DFT results

We ran LAK on SeTi [Pnma] (-3.6% biaxial strain in the (001) plane, other dimensions held) and found that its optical reflectivity at a wavelength of 589 nm is 46.44 %, its n(589 nm) is 2.913, its optical constant k at λ = 589 nm is 2.538, its n(193 nm) is 2.430 and its optical constant k at λ = 193 nm is 1.921.

When In₅S₃Sb₃ [Pmm2] is calculated with GGA-PBEsol, the optical reflectivity at a wavelength of 589 nm is 36.75 %, the n(589 nm) is 3.779, the optical constant k at λ = 589 nm is 1.029, the n(193 nm) is 1.052 and the optical constant k at λ = 193 nm is 1.805.